Within HSE06 hybrid DFT, a Mn dopant on a Li site (MnLi) in cation-ordered rock salt Li3NbO4 (substitution level 1/12) is found to have a calculated energy separation between the highest filled and lowest empty states of 1.523 eV, a total spin magnetic moment of the cell of 4 Bohr magnetons and a maximum local spin moment of 4.386 Bohr magnetons. A Co dopant on a Ti site (CoTi) in TiO2-II (Pbcn, orthorhombic) (substitution level 1/8) was studied in r2SCAN meta-GGA, where its total spin magnetic moment of the cell equals 5 Bohr magnetons and its maximum local spin moment equals 3.153 Bohr magnetons.